Calculated properties

Calculations on H atom adsorbed on Ru(0001) at an O precoverage of 11.8 nm⁻² (surface cell area 1.02 nm²) with rev-vdW-DF2 yield a minimum adsorbate–surface H–Ru distance of 1.86 angstrom.